First-principles data

Within r2SCAN meta-GGA, chalcopyrite MgSiP2 [I-42d] (+2% uniaxial strain along [110], other dimensions held) is found to have an energy relative to the unstrained cell of 3.427 meV/atom and a uniaxial stress, positive in tension of 2.601 GPa. Within r2SCAN meta-GGA, TiNH [#216] (applied [001]–[110] shear of +1.5%) is found to have an energy relative to the unstrained cell of -0.396 meV/atom and a shear stress of -0.144 GPa. Ti$_3$VC$_3$N [#38] was studied in HSE06 hybrid DFT (remark: doubtful: it includes the strain energy of another functional's geometry), where its formation energy equals -1.13 eV per atom. CsK$_2$TlCl$_4$ [#10] (+1.6% (001) biaxial strain) was studied in MACE-MPA-0 (machine-learned potential), where its volume equals 36.5 Å³ per atom.